Calculated properties

Crystal & Symmetry & Case & Functional & Result \\
\hline
Ni2Si & Pnma & Os on Ni's site, the lowest of the inequivalent sites & r2SCAN meta-GGA & Os Bader charge -1.03 e; Os magnetic moment 0 μB; Ω_rel 5.0 Å3; closest Os-Si contact 2.38 angstrom; closest Os-Ni contact 2.60 angstrom \\
AlTiN₂ & I4₁/amd & Osᵢ diffusion, alloy with ordered site occupancies & r2SCAN meta-GGA & Bader charge on Os in the most stable configuration -0.79 e; μ(Os) in the lowest-energy state 0.01 μB; defect relaxation volume in the ground state 28.4 Å3; shortest Os–N interatomic distance in the most stable configuration 1.93 angstrom; shortest Os–Al interatomic distance in the most stable configuration 2.16 angstrom; shortest Os–Ti interatomic distance in the most stable configuration 2.34 angstrom \\